Computed values

According to MACE-MPA-0 (machine-learned potential), LiLuPtSn [F-43m] has an isotropic aggregate VP of 4.063 km s⁻¹, an isotropic aggregate VS of 2.157 km s⁻¹ and a Debye temperature derived from elastic moduli of 272.7 K.
According to DFT (PBEsol), Ag₈InSn₃ [Imm2] has an isotropic aggregate VP of 3.596 km s⁻¹, an isotropic aggregate VS of 1.642 km s⁻¹ and a Debye temperature derived from elastic moduli of 207.1 K.
At the DFT (PBEsol) level, Zn₅CdTe₅Se [Cm] shows an isotropic aggregate VP of 3.711 km s⁻¹, an isotropic aggregate VS of 1.953 km s⁻¹ and a Debye temperature derived from elastic moduli of 214.3 K.
At the MACE-MPA-0 (machine-learned potential) level, RuPdGa₂ [Fm-3m] shows an isotropic aggregate VP of 4.903 km s⁻¹, an isotropic aggregate VS of 2.225 km s⁻¹ and a Debye temperature derived from elastic moduli of 309.0 K.
At the PET-OMAD-S (machine-learned potential) level, ZrAuIn [F-43m] shows an isotropic aggregate VP of 4.242 km s⁻¹, an isotropic aggregate VS of 2.248 km s⁻¹ and a Debye temperature derived from elastic moduli of 266.7 K.
According to DFT (PBEsol), Mn₅Ga [Cmmm] has an isotropic aggregate VP of 6.476 km s⁻¹, an isotropic aggregate VS of 3.434 km s⁻¹ and a Debye temperature derived from elastic moduli of 512.0 K.
According to PET-OMAD-S (machine-learned potential), Ti₂RhZn [Fm-3m] has an isotropic aggregate VP of 4.971 km s⁻¹, an isotropic aggregate VS of 1.688 km s⁻¹ and a Debye temperature derived from elastic moduli of 232.8 K.
At the PET-OMat-S (machine-learned potential) level, MgHfFe₄ [F-43m] shows an isotropic aggregate VP of 4.939 km s⁻¹, an isotropic aggregate VS of 3.013 km s⁻¹ and a Debye temperature derived from elastic moduli of 416.8 K.
At the r2SCAN meta-GGA level, TiV₃C₄ [Pm-3m] shows an isotropic aggregate VP of 10.33 km s⁻¹, an isotropic aggregate VS of 6.275 km s⁻¹ and a Debye temperature derived from elastic moduli of 984.8 K.
According to DFT (PBEsol), Ca₃Ag₂Cu [Cmmm] has an isotropic aggregate VP of 3.790 km s⁻¹, an isotropic aggregate VS of 2.020 km s⁻¹ and a Debye temperature derived from elastic moduli of 235.7 K.
At the PET-OMAD-S (machine-learned potential) level, SnSi₄Ge₂C [Cm] shows an isotropic aggregate VP of 5.940 km s⁻¹, an isotropic aggregate VS of 3.289 km s⁻¹ and a Debye temperature derived from elastic moduli of 409.1 K.
According to r2SCAN meta-GGA, BaSr₂Pd₆Sn₃ [C2/m] has an isotropic aggregate VP of 3.600 km s⁻¹, an isotropic aggregate VS of 1.877 km s⁻¹ and a Debye temperature derived from elastic moduli of 214.7 K.
At the DFT (PBEsol) level, WFe₂ScN [P4/mmm] shows an isotropic aggregate VP of 5.750 km s⁻¹, an isotropic aggregate VS of 3.070 km s⁻¹ and a Debye temperature derived from elastic moduli of 443.5 K.
At the PET-MAD-S 1.6 (machine-learned potential) level, VRh₇ [Fm-3m] shows an isotropic aggregate VP of 6.275 km s⁻¹, an isotropic aggregate VS of 3.620 km s⁻¹ and a Debye temperature derived from elastic moduli of 501.9 K.
At the PET-OMAD-S (machine-learned potential) level, CsCl-type CsI [Pm-3m] shows an isotropic aggregate VP of 2.203 km s⁻¹, an isotropic aggregate VS of 1.311 km s⁻¹ and a Debye temperature derived from elastic moduli of 120.9 K. Experimentally, CsI (Pm-3m) has a longitudinal speed of sound of 2.225 km/s (CsCl type, 286 K, Hill average of single-crystal elastic constants, ultrasonic pulse), a transverse speed of sound of 1.276 km/s (CsCl type, 286 K, Hill average from single-crystal constants, ultrasonic pulse) and a Debye temperature of 102 K.
At the DFT (PBEsol) level, TaNb2W2V [Cmmm] shows an isotropic aggregate VP of 4.851 km s⁻¹, an isotropic aggregate VS of 2.237 km s⁻¹ and a Debye temperature derived from elastic moduli of 297.1 K.